Relaxed structures from a DFT study of these cases:
- an O vacancy with added N near the interface of orthorhombic HfO2(100) on amorphous SiO2
- an O vacancy near the interface of orthorhombic HfO2(100) on amorphous SiO2

They can include metastable forms and reference structures, such as a clean host or a free molecule. Learned potentials proposed many of the starting structures, and made any amorphous part.

A periodic cell (Hf50NO173Si37, charge +3), relaxed in r2SCAN:
261
Lattice="11.2608 0 0 0.0512 11.2991 0 0 0 25.829" pbc="T T T"
O 9.628 7.991 0
O 11.151 10.251 0.032
O 6.7 1.093 0.132
O 2.845 6.032 0.164
O 4.912 7.669 0.205
O 9.262 1.913 0.308
O 0.311 6.763 0.326
O 7.22 8.848 0.276
O 4.832 4.134 0.443
O 2.443 10.931 0.389
Hf 2.42 1.85 0.918
Hf 9.072 4.118 0.933
Hf 1.071 4.951 0.902
Hf 3.534 9.294 1.05
Hf 4.61 5.894 1.244
Hf 11.249 8.588 1.159
Hf 6.803 10.703 1.23
Hf 5.887 2.792 1.346
Hf 10.432 0.62 1.419
Hf 8.193 7.39 1.392
O 4.231 1.588 1.786
O 10.866 3.694 1.839
O 8.755 10.698 1.756
O 6.543 6.182 1.871
O 1.844 8.43 1.9
O 7.686 3.328 2.421
O 2.034 3.408 2.431
O 5.344 10.069 2.412
O 0.957 1.099 2.454
O 9.903 7.909 2.543
O 8.864 5.594 2.575
O 4.16 7.905 2.64
O 6.487 1.024 2.716
O 3.274 5.583 2.675
O 11.01 10.195 2.672
O 0.745 6.105 2.955
O 7.492 8.604 3.025
O 3.033 10.676 3.045
O 9.781 1.617 3.127
O 5.315 3.944 3.073
Hf 4.611 0.52 3.579
Hf 0.282 2.843 3.58
Hf 7.032 5.097 3.615
Hf 2.422 7.302 3.579
Hf 9.243 9.667 3.678
Hf 5.636 8.566 3.943
Hf 7.934 1.819 3.989
Hf 3.434 4.055 3.987
Hf 10.281 6.283 3.979
Hf 1.274 10.841 3.958
O 3.486 1.95 4.478
O 10.317 4.22 4.523
O 5.805 6.5 4.487
O 1.266 8.748 4.521
O 8.07 11.056 4.534
O 0.523 1.292 5.031
O 9.544 8.08 5.041
O 5.054 10.327 5.041
O 7.292 3.563 5.058
O 2.746 5.809 5.114
O 1.679 3.54 5.218
O 8.44 5.811 5.194
O 6.148 1.309 5.297
O 3.926 8.062 5.254
O 10.673 10.344 5.251
O 4.656 4.247 5.736
O 0.169 6.506 5.74
O 6.919 8.795 5.715
O 2.45 11.037 5.75
O 9.133 2.018 5.774
Hf 2.31 1.794 6.242
Hf 9.096 4.076 6.243
Hf 4.568 6.321 6.23
Hf 0.082 8.6 6.222
Hf 6.839 10.865 6.233
Hf 8.107 7.393 6.536
Hf 10.35 0.634 6.569
Hf 5.866 2.885 6.614
Hf 1.372 5.112 6.614
Hf 3.658 9.646 6.59
O 6.409 6.208 7.111
O 4.126 1.741 7.214
O 10.911 3.951 7.183
O 1.903 8.555 7.183
O 8.65 10.791 7.166
O 0.85 1.13 7.606
O 9.867 7.937 7.632
O 7.631 3.439 7.704
O 3.155 5.642 7.682
O 5.428 10.212 7.698
O 8.78 5.663 7.813
O 11.017 10.16 7.81
O 6.529 1.161 7.92
O 2.01 3.373 7.921
O 4.273 7.949 7.851
O 9.771 1.728 8.448
O 5.266 3.943 8.434
O 0.775 6.252 8.352
O 7.522 8.501 8.357
O 3.103 10.786 8.395
Hf 2.492 7.393 8.825
Hf 9.198 9.708 8.806
Hf 4.749 0.673 8.89
Hf 0.207 2.879 8.908
Hf 6.94 5.21 8.856
Hf 10.181 6.396 9.138
Hf 1.243 10.795 9.095
Hf 5.715 8.657 9.223
Hf 7.921 1.934 9.272
Hf 3.438 4.048 9.293
O 5.684 6.603 9.678
O 1.284 8.731 9.791
O 10.353 4.37 9.861
O 8.225 11.196 9.931
O 3.574 1.955 10.017
O 0.654 1.216 10.13
O 2.732 5.814 10.233
O 9.591 8.146 10.229
O 10.666 10.353 10.331
O 7.296 3.703 10.368
O 8.396 5.952 10.359
O 5.053 10.449 10.356
O 3.854 8.188 10.532
O 6.196 1.441 10.55
O 1.633 3.506 10.595
O 6.944 8.95 10.957
O 2.281 10.833 11.049
O 9.108 2.182 11.138
O 4.636 4.322 11.065
O 0.105 6.626 11.06
Hf 4.455 6.387 11.414
Hf 11.274 8.684 11.375
Hf 2.209 1.571 11.478
Hf 9.009 4.26 11.474
Hf 10.046 0.473 11.64
Hf 6.89 10.971 11.614
Hf 1.202 5.191 11.78
Hf 8.149 7.509 11.791
Hf 3.836 9.767 11.893
Hf 5.936 3.033 11.997
O 6.356 6.326 12.135
O 10.828 3.912 12.454
O 0.334 1.425 12.643
O 8.581 11.012 12.586
O 2.878 6.001 12.767
O 9.785 8.181 12.811
N 1.983 8.899 12.759
O 3.535 0.632 12.88
O 8.767 5.772 12.945
O 11.027 10.222 12.941
O 6.183 1.253 13.041
O 4.623 7.758 13.123
O 5.393 10.304 13.135
O 1.931 3.191 13.211
O 7.45 3.782 13.169
Si 0.295 2.843 13.406
O 4.502 3.177 13.46
O 7.298 8.201 13.536
Si 6.082 7.192 13.565
Si 4.936 0.492 13.758
O 0.758 5.667 13.789
O 2.388 9.279 13.886
Si 10.168 9.254 13.972
Si 7.8 5.12 14.116
Si 3.194 3.353 14.34
Si 2.23 5.963 14.31
O 6.437 5.946 14.579
O 0.091 8.475 14.801
O 10.993 2.704 14.853
O 3.011 4.779 15.056
O 9.099 9.646 15.099
O 2.405 7.235 15.311
O 4.828 0.654 15.369
O 2.849 2.212 15.425
O 8.687 4.974 15.443
Si 1.55 8.568 15.362
O 0.368 0.311 15.938
Si 11.004 1.787 16.187
Si 4.113 1.777 16.36
O 9.398 7.373 16.406
O 4.99 3.151 16.471
O 9.457 1.558 16.57
Si 9.09 8.959 16.602
O 1.699 9.491 16.636
Si 9.35 5.779 16.704
O 10.767 5.055 17.027
Si 0.489 10.509 17.142
O 7.437 3.097 17.208
O 0.538 2.656 17.284
O 10.368 9.677 17.337
O 7.679 9.19 17.383
Si 5.987 3.606 17.683
Si 8.615 2.189 17.804
O 3.692 1.33 17.852
Si 11.019 3.835 18.095
O 6.035 5.177 18.085
O 8.568 5.566 18.076
O 0.895 11.293 18.477
O 7.956 0.983 18.633
O 9.657 3.117 18.638
Si 6.995 8.932 18.872
O 5.531 2.765 18.977
Si 7.268 5.821 18.97
O 7.249 7.395 19.235
O 5.387 9.077 19.159
Si 4.253 1.845 19.323
O 0.648 4.327 19.313
O 1.244 6.903 19.66
Si 8.373 0.113 19.929
O 7.742 9.955 19.872
O 0.479 9.354 20.044
Si 0.29 10.937 19.952
O 10.009 11.291 19.957
O 4.757 0.566 20.139
O 3.264 2.662 20.329
Si 1.139 5.436 20.349
O 7.422 5.078 20.384
O 3.022 8.76 20.39
Si 1.498 8.235 20.555
Si 4.63 8.798 20.592
O 2.611 5.105 20.889
O 0.957 0.459 21.115
O 5.06 4.346 21.145
O 7.952 0.92 21.233
O 5.135 7.434 21.311
Si 3.548 3.905 21.376
O 0.157 5.513 21.637
Si 4.689 0.192 21.72
Si 6.548 4.625 21.665
O 5.029 9.914 21.701
O 1.038 7.937 22.083
O 3.248 0.476 22.328
O 7.199 3.281 22.253
Si 7.225 1.687 22.414
Si 1.677 0.679 22.529
O 5.743 1.064 22.576
O 6.446 5.772 22.808
Si 0.416 6.612 22.801
Si 5.424 7.028 22.855
O 3.372 3.676 22.98
O 1.375 2.15 23.134
O 4.045 6.713 23.63
O 1.239 10.892 23.643
O 10.316 6.763 23.652
O 6.152 8.222 23.711
O 8.107 1.425 23.756
O 1.568 6.202 23.85
Si 2.516 2.857 24.083
Si 2.778 6.961 24.63
O 3.319 1.75 24.932
Si 7.904 1.933 25.243
Si 10.119 6.438 25.235
O 2.598 8.487 25.154
Si 5.858 8.692 25.205
Si 1.144 11.082 25.223
O 1.879 3.585 25.454
O 10.618 4.779 25.483
O 7.405 3.431 25.618
O 5.187 10.117 25.607
O 0.591 1.251 25.758
O 8.583 5.894 25.804

A periodic cell (Hf50NO173Si37, charge +3), relaxed in r2SCAN:
261
Lattice="11.2608 0 0 0.0512 11.2991 0 0 0 25.829" pbc="T T T"
O 11.137 10.25 0.023
O 6.681 1.093 0.133
O 2.835 6.028 0.177
O 4.9 7.664 0.211
O 9.245 1.916 0.315
O 0.291 6.761 0.336
O 7.204 8.847 0.274
O 4.82 4.135 0.433
O 2.424 10.925 0.381
Hf 2.401 1.845 0.912
Hf 9.055 4.119 0.924
Hf 1.056 4.945 0.885
Hf 3.512 9.284 1.037
Hf 4.598 5.886 1.25
Hf 11.228 8.591 1.155
Hf 6.782 10.7 1.225
Hf 5.868 2.791 1.337
Hf 10.416 0.616 1.411
Hf 8.178 7.39 1.387
O 4.211 1.593 1.79
O 10.847 3.701 1.837
O 8.736 10.695 1.754
O 6.532 6.181 1.868
O 1.821 8.436 1.907
O 0.933 1.1 2.447
O 7.663 3.331 2.415
O 2.014 3.408 2.43
O 5.325 10.073 2.415
O 9.881 7.911 2.543
O 8.848 5.592 2.575
O 4.138 7.91 2.645
O 6.467 1.025 2.713
O 3.256 5.587 2.678
O 10.99 10.192 2.672
O 0.724 6.113 2.965
O 7.469 8.603 3.026
O 3.01 10.685 3.048
O 9.758 1.619 3.122
O 5.291 3.955 3.061
Hf 4.592 0.518 3.574
Hf 0.259 2.846 3.574
Hf 7.015 5.095 3.609
Hf 2.401 7.3 3.579
Hf 9.216 9.669 3.676
Hf 5.611 8.57 3.943
Hf 7.909 1.82 3.98
Hf 3.411 4.058 3.982
Hf 10.257 6.287 3.977
Hf 1.252 10.844 3.955
O 3.465 1.95 4.478
O 10.3 4.225 4.529
O 5.783 6.499 4.48
O 8.047 11.059 4.539
O 1.266 8.751 4.55
O 0.5 1.291 5.018
O 9.525 8.083 5.046
O 5.021 10.326 5.044
O 7.267 3.564 5.054
O 2.721 5.806 5.112
O 1.656 3.541 5.223
O 8.416 5.819 5.197
O 10.65 10.341 5.244
O 6.12 1.305 5.296
O 3.903 8.056 5.271
O 4.637 4.241 5.728
O 0.147 6.512 5.745
O 6.894 8.796 5.714
O 9.109 2.033 5.762
O 2.423 11.037 5.757
Hf 2.308 1.797 6.231
Hf 9.064 4.087 6.239
Hf 4.566 6.308 6.216
Hf 0.062 8.595 6.225
Hf 6.794 10.864 6.239
Hf 10.302 0.642 6.532
Hf 8.078 7.402 6.545
Hf 5.838 2.873 6.624
Hf 1.341 5.114 6.611
Hf 3.622 9.639 6.605
O 6.398 6.201 7.11
O 4.096 1.764 7.235
O 10.871 3.978 7.203
O 8.619 10.804 7.152
O 1.862 8.568 7.275
O 0.802 1.155 7.574
O 9.838 7.95 7.641
O 7.617 3.423 7.704
O 3.136 5.632 7.661
O 5.379 10.199 7.697
O 8.762 5.665 7.823
O 10.986 10.168 7.789
O 6.49 1.147 7.93
O 1.95 3.378 7.927
O 4.27 7.927 7.862
O 9.743 1.727 8.447
O 5.253 3.948 8.42
O 0.761 6.309 8.358
O 7.483 8.527 8.363
O 3.054 10.817 8.379
Hf 2.554 7.315 8.824
Hf 9.141 9.73 8.799
Hf 4.724 0.62 8.939
Hf 0.154 2.898 8.924
Hf 6.938 5.192 8.859
Hf 1.174 10.913 8.984
Hf 10.155 6.41 9.145
Hf 7.881 1.927 9.286
Hf 3.424 3.961 9.273
Hf 5.682 8.655 9.28
O 5.71 6.563 9.696
O 10.385 4.415 9.898
O 1.497 8.886 9.912
O 8.178 11.194 9.931
O 3.487 1.896 9.987
O 0.663 1.221 10.119
O 2.734 5.736 10.194
O 9.507 8.159 10.225
O 10.649 10.363 10.289
O 7.274 3.702 10.385
O 8.395 5.948 10.385
O 5.021 10.392 10.361
O 6.144 1.447 10.569
O 1.611 3.494 10.629
O 3.892 8.056 10.561
O 4.611 4.221 11.025
O 0.151 6.717 11.013
O 6.899 8.916 11.017
O 9.121 2.212 11.097
O 2.295 10.72 11.081
N 1.803 9.405 11.26
Hf 4.47 6.248 11.396
Hf 11.081 8.705 11.442
Hf 2.17 1.648 11.532
Hf 8.991 4.261 11.495
Hf 9.973 0.467 11.635
Hf 6.768 10.978 11.631
Hf 1.166 5.218 11.779
Hf 8.105 7.491 11.842
Hf 5.931 3.041 12.073
O 6.346 6.217 12.186
Hf 3.805 9.392 12.206
O 10.802 3.95 12.499
O 0.289 1.466 12.615
O 8.47 11.093 12.563
O 2.881 5.95 12.718
O 3.518 0.935 12.882
O 9.73 8.2 12.887
O 10.898 10.29 12.909
O 8.766 5.77 12.976
O 6.129 1.286 13.079
O 4.638 7.67 13.143
O 1.906 3.237 13.213
O 7.517 3.739 13.197
O 5.317 10.368 13.165
Si 0.273 2.86 13.431
O 4.536 3.397 13.524
Si 6.084 7.075 13.623
O 7.243 8.142 13.585
O 0.738 5.813 13.716
Si 4.84 0.557 13.772
O 2.655 9.582 13.799
Si 10.248 9.282 14.033
Si 7.853 5.068 14.163
Si 2.213 6.079 14.274
Si 3.176 3.458 14.354
O 6.468 5.856 14.64
O 0.318 8.614 14.644
O 11.004 2.702 14.886
Si 1.88 8.859 15.019
O 2.893 4.861 15.071
O 2.523 7.379 15.14
O 9.178 9.62 15.165
O 4.779 0.715 15.382
O 2.838 2.308 15.43
O 8.759 4.93 15.469
O 0.349 0.299 15.934
Si 10.99 1.757 16.211
Si 4.084 1.848 16.37
O 9.519 7.328 16.376
O 4.979 3.21 16.504
O 1.885 9.585 16.461
O 9.434 1.564 16.578
Si 9.424 5.751 16.724
Si 9.234 8.907 16.655
O 10.817 5.002 17.067
Si 0.652 10.45 17.078
O 7.429 3.114 17.228
O 0.53 2.587 17.335
O 10.553 9.581 17.337
O 7.837 9.125 17.466
Si 5.987 3.634 17.715
Si 8.601 2.191 17.818
O 3.657 1.391 17.855
Si 11.035 3.783 18.137
O 6.069 5.202 18.133
O 8.603 5.59 18.081
O 1.055 11.192 18.451
O 7.929 0.994 18.654
O 9.646 3.107 18.664
Si 7.091 8.909 18.931
O 5.525 2.779 18.999
Si 7.322 5.818 19.009
O 5.469 9.042 19.163
Si 4.241 1.858 19.325
O 7.333 7.38 19.349
O 0.665 4.267 19.36
O 1.222 6.872 19.663
O 10.029 0.021 19.801
Si 8.443 0.126 19.918
O 7.799 9.969 19.925
Si 0.355 10.915 19.895
O 4.727 0.548 20.105
O 0.479 9.335 20.101
O 3.044 8.711 20.331
O 3.271 2.663 20.36
O 7.466 5.033 20.404
Si 1.145 5.411 20.363
Si 1.516 8.205 20.544
Si 4.65 8.762 20.561
O 2.624 5.112 20.909
O 0.981 0.45 21.086
O 5.078 4.347 21.165
O 8.104 0.934 21.252
O 5.135 7.405 21.311
Si 3.563 3.912 21.392
Si 4.696 0.166 21.683
Si 6.572 4.605 21.679
O 0.162 5.487 21.655
O 5.016 9.886 21.673
O 1.104 7.894 22.088
O 3.274 0.47 22.336
O 7.208 3.256 22.274
Si 7.275 1.658 22.396
Si 1.694 0.669 22.502
O 5.801 1.01 22.504
O 6.463 5.761 22.817
Si 0.432 6.595 22.805
Si 5.426 7.007 22.854
O 3.385 3.681 22.998
O 1.391 2.139 23.117
O 4.048 6.69 23.638
O 1.24 10.892 23.627
O 10.328 6.775 23.651
O 6.14 8.211 23.712
O 8.109 1.395 23.77
O 1.563 6.17 23.875
Si 2.517 2.849 24.078
Si 2.777 6.942 24.63
O 3.316 1.746 24.939
Si 7.89 1.928 25.242
Si 10.109 6.441 25.227
O 2.59 8.471 25.152
Si 5.843 8.684 25.202
Si 1.129 11.081 25.206
O 1.865 3.575 25.449
O 10.602 4.777 25.473
O 7.391 3.428 25.61
O 5.171 10.109 25.606
O 0.574 1.248 25.748
O 8.571 5.896 25.799
O 9.612 7.993 25.824

A periodic cell (Hf50NO173Si37, charge +4, net moment 1 μB), relaxed in r2SCAN:
261
Lattice="11.2608 0 0 0.0512 11.2991 0 0 0 25.829" pbc="T T T"
O 2.825 5.998 0.044
O 9.656 7.993 -0.001
O 11.16 10.249 0.046
O 6.716 1.12 0.132
O 4.703 7.798 0.217
O 9.278 1.938 0.318
O 0.367 6.787 0.306
O 7.141 8.831 0.297
O 2.483 10.916 0.3
O 4.856 4.216 0.433
Hf 9.093 4.128 0.966
Hf 2.355 1.825 1.068
Hf 1.097 5.017 1.052
Hf 4.583 5.978 1.228
Hf 11.265 8.589 1.183
Hf 6.826 10.742 1.241
Hf 5.882 2.845 1.336
Hf 3.645 9.514 1.34
Hf 10.416 0.625 1.432
Hf 8.194 7.4 1.382
O 8.765 10.708 1.73
O 4.226 1.59 1.765
O 6.515 6.23 1.842
O 1.939 8.453 1.765
O 10.895 3.698 1.873
O 7.677 3.348 2.425
O 0.96 1.087 2.466
O 2.03 3.378 2.463
O 9.904 7.918 2.547
O 5.372 10.1 2.464
O 3.165 5.583 2.561
O 8.842 5.615 2.575
O 6.485 1.057 2.712
O 4.181 7.916 2.716
O 11.01 10.203 2.677
O 0.714 6.141 2.909
O 7.506 8.616 3.027
O 3.048 10.71 3.014
O 9.78 1.623 3.126
O 5.294 3.988 3.053
Hf 7.027 5.115 3.627
Hf 2.433 7.314 3.614
Hf 4.675 0.579 3.661
Hf 0.249 2.857 3.651
Hf 9.246 9.672 3.707
Hf 7.937 1.841 4.015
Hf 3.439 4.082 3.994
Hf 10.246 6.313 4.012
Hf 5.684 8.564 4.016
Hf 1.256 10.85 4.008
O 3.492 1.987 4.463
O 10.307 4.245 4.522
O 5.811 6.509 4.491
O 1.266 8.76 4.468
O 8.065 11.07 4.529
O 0.515 1.294 5.033
O 7.278 3.584 5.054
O 2.758 5.821 5.06
O 9.537 8.096 5.051
O 5.054 10.343 5.052
O 1.676 3.552 5.217
O 8.445 5.827 5.2
O 6.136 1.321 5.282
O 3.931 8.066 5.277
O 10.697 10.35 5.255
O 4.645 4.258 5.724
O 0.196 6.531 5.702
O 6.926 8.81 5.731
O 2.47 11.052 5.719
O 9.133 2.034 5.763
Hf 2.309 1.812 6.276
Hf 9.075 4.092 6.285
Hf 4.566 6.331 6.273
Hf 0.079 8.608 6.258
Hf 6.837 10.885 6.279
Hf 10.33 0.642 6.61
Hf 5.845 2.901 6.648
Hf 1.358 5.121 6.632
Hf 8.103 7.401 6.589
Hf 3.657 9.655 6.625
O 6.412 6.21 7.108
O 4.126 1.74 7.205
O 10.905 3.967 7.169
O 1.904 8.562 7.156
O 8.65 10.789 7.166
O 0.847 1.133 7.59
O 9.88 7.934 7.632
O 7.622 3.439 7.702
O 3.136 5.653 7.652
O 5.432 10.209 7.706
O 8.773 5.671 7.827
O 11.001 10.17 7.819
O 6.517 1.164 7.917
O 1.999 3.38 7.913
O 4.266 7.951 7.856
O 0.766 6.258 8.332
O 9.759 1.742 8.426
O 5.251 3.958 8.413
O 7.521 8.502 8.359
O 3.092 10.795 8.372
Hf 2.488 7.397 8.849
Hf 4.745 0.658 8.934
Hf 0.201 2.886 8.93
Hf 6.938 5.211 8.891
Hf 9.194 9.702 8.853
Hf 1.237 10.801 9.118
Hf 10.188 6.404 9.181
Hf 7.916 1.923 9.306
Hf 3.432 4.033 9.323
Hf 5.702 8.658 9.268
O 5.685 6.598 9.671
O 1.264 8.737 9.753
O 10.345 4.368 9.86
O 8.214 11.194 9.932
O 3.558 1.961 9.999
O 0.637 1.231 10.106
O 2.73 5.811 10.216
O 9.587 8.144 10.235
O 7.286 3.694 10.366
O 8.397 5.946 10.373
O 5.022 10.43 10.364
O 10.666 10.352 10.352
O 3.856 8.175 10.514
O 6.175 1.431 10.553
O 1.626 3.507 10.596
O 4.645 4.309 11.039
O 0.114 6.625 11.041
O 6.951 8.939 10.955
O 2.269 10.856 11.018
O 9.105 2.18 11.129
Hf 4.446 6.38 11.426
Hf 0.06 8.691 11.423
Hf 2.186 1.56 11.488
Hf 8.998 4.25 11.49
Hf 6.82 10.949 11.64
Hf 10.002 0.439 11.676
Hf 1.198 5.189 11.805
Hf 8.165 7.511 11.819
Hf 5.907 3.026 12.031
Hf 3.709 9.719 11.955
O 6.357 6.32 12.129
O 10.814 3.917 12.472
O 0.316 1.426 12.614
N 1.953 8.682 12.633
O 8.507 11.033 12.594
O 2.935 5.857 12.766
O 9.812 8.165 12.829
O 3.504 0.677 12.882
O 8.757 5.763 12.957
O 10.977 10.245 12.952
O 6.13 1.242 13.053
O 4.61 7.726 13.117
O 5.329 10.286 13.141
O 1.902 3.184 13.232
O 7.442 3.77 13.166
Si 0.272 2.826 13.41
O 4.483 3.224 13.475
O 7.285 8.2 13.538
Si 6.074 7.182 13.562
O 2.349 9.394 13.748
Si 4.884 0.471 13.766
O 0.776 5.715 13.765
Si 10.21 9.236 14.001
Si 7.783 5.108 14.119
Si 2.257 5.978 14.299
Si 3.166 3.368 14.358
O 6.426 5.936 14.577
O 10.936 2.641 14.84
O 0.149 8.499 14.817
O 2.953 4.772 15.103
O 9.131 9.633 15.119
O 2.487 7.283 15.212
Si 1.683 8.659 15.178
O 4.799 0.63 15.378
O 2.841 2.209 15.432
O 8.661 4.937 15.446
O 0.361 0.265 15.945
Si 10.976 1.723 16.176
Si 4.1 1.764 16.359
O 9.408 7.342 16.371
O 4.995 3.125 16.481
O 1.823 9.517 16.516
O 9.438 1.5 16.595
Si 9.155 8.931 16.61
Si 9.357 5.756 16.677
O 10.767 5.01 16.972
Si 0.583 10.425 17.103
O 7.441 3.07 17.233
O 0.531 2.593 17.259
O 10.465 9.59 17.348
O 7.761 9.19 17.42
Si 5.991 3.588 17.685
Si 8.622 2.166 17.824
O 3.683 1.326 17.861
Si 11.03 3.8 18.037
O 6.047 5.164 18.068
O 8.594 5.573 18.068
O 1.015 11.13 18.484
O 9.676 3.108 18.631
O 7.963 0.982 18.691
Si 7.281 5.817 18.939
Si 7.061 8.941 18.895
O 5.524 2.768 18.999
O 0.712 4.318 19.209
O 7.225 7.385 19.233
O 5.457 9.165 19.201
Si 4.229 1.863 19.317
O 1.214 6.939 19.615
O 10.045 0.054 19.932
O 7.853 9.925 19.912
Si 8.45 0.102 19.951
Si 0.357 10.911 19.951
O 4.675 0.601 20.198
Si 1.106 5.45 20.247
O 3.24 2.719 20.299
O 0.466 9.351 20.279
O 7.433 5.062 20.353
O 3.043 8.742 20.366
Si 1.533 8.202 20.587
Si 4.649 8.843 20.586
O 2.56 5.159 20.877
O 1.078 0.481 21.072
O 5.04 4.427 21.155
O 8.03 0.879 21.282
Si 3.527 3.968 21.316
O 5.18 7.484 21.3
O 0.041 5.485 21.484
Si 6.56 4.637 21.631
Si 4.678 0.231 21.771
O 4.942 9.943 21.751
O 1.195 7.753 22.128
O 7.176 3.273 22.213
Si 7.266 1.686 22.408
O 3.287 0.598 22.501
Si 1.681 0.686 22.527
O 5.793 1.046 22.602
Si 0.402 6.448 22.726
O 6.508 5.798 22.777
Si 5.452 7.021 22.819
O 3.327 3.69 22.923
O 1.31 2.139 23.175
O 4.05 6.577 23.514
O 1.225 10.893 23.631
O 1.542 5.784 23.688
O 10.371 6.706 23.652
O 8.143 1.48 23.765
O 6.043 8.222 23.763
Si 2.438 2.937 24.013
Si 2.712 6.652 24.393
O 2.269 8.221 24.767
O 3.387 1.938 24.961
Si 10.169 6.434 25.244
Si 5.758 8.735 25.245
Si 1.13 11.081 25.216
Si 7.92 1.969 25.25
O 1.955 3.527 25.501
O 7.417 3.461 25.638
O 10.69 4.784 25.555
O 5.16 10.193 25.676
O 0.617 1.253 25.77
O 8.634 5.887 25.807
